* cubic CrIr$_{3}$ (space group Pm$\bar{3}$m, no. 221), +0.75% shear, axes [110] and [001]: GGA-PBEsol average nearest-neighbor distance ⟨d$_{NN}$⟩ 2.663 angstrom, shortest center-to-vertex distance in the Cr coordination polyhedron 2.663 angstrom, longest Cr bond length in the first coordination shell 2.677 angstrom
* orthorhombic CoPt$_{3}$Ni$_{2}$Si$_{3}$ (space group Imm2, no. 44), uniaxially strained by +1.5% along [001], zero transverse strain: r²SCAN average nearest-neighbor distance ⟨d$_{NN}$⟩ 2.356 angstrom, shortest center-to-vertex distance in the Ni coordination polyhedron 2.250 angstrom, longest Ni bond length in the first coordination shell 2.872 angstrom
* Fe2PtPd3Ir2 (space group Pmmm), on the lattice of Fe2PtPd3Ni2: r²SCAN average nearest-neighbor distance ⟨d$_{NN}$⟩ 2.645 angstrom, average of the 12 shortest interatomic distances from the Ir site 2.664 angstrom
* PtNi2In4 (space group R-3m), +3% uniaxial strain along [0001], other dimensions held: r²SCAN average nearest-neighbor distance ⟨d$_{NN}$⟩ 2.659 angstrom, shortest center-to-vertex distance in the Pt coordination polyhedron 2.646 angstrom, longest Pt bond length in the first coordination shell 2.782 angstrom
* rhombohedral Ga$_{5}$As$_{2}$Sb$_{3}$ (space group R3m, no. 160), +1.5% (0001) biaxial strain, out-of-plane dimension fixed: r²SCAN average nearest-neighbor distance ⟨d$_{NN}$⟩ 2.557 angstrom, shortest center-to-vertex distance in the Sb coordination polyhedron 2.635 angstrom, longest Sb bond length in the first coordination shell 2.672 angstrom
* tetragonal Sn$_{4}$SSe$_{3}$ (space group P4/mmm, no. 123), with the lattice vectors of Pb$_{4}$SSe$_{3}$: GGA-PBEsol average nearest-neighbor distance ⟨d$_{NN}$⟩ 2.993 angstrom, average of the 6 shortest interatomic distances from the Sn site 3.028 angstrom
* Rb4SSe4Te (space group Cm), (100) in-plane biaxial strain of +2.4%, no out-of-plane cell relaxation: HSE06 average nearest-neighbor distance ⟨d$_{NN}$⟩ 2.820 angstrom, shortest center-to-vertex distance in the Te coordination polyhedron 2.541 angstrom, longest Te bond length in the first coordination shell 2.541 angstrom
* monoclinic In$_{3}$AsSb$_{2}$ (space group Cm, no. 8), uniaxially strained by +1.6% along [010], zero transverse strain: GGA-PBEsol average nearest-neighbor distance ⟨d$_{NN}$⟩ 2.901 angstrom, shortest center-to-vertex distance in the In coordination polyhedron 2.823 angstrom, longest In bond length in the first coordination shell 3.727 angstrom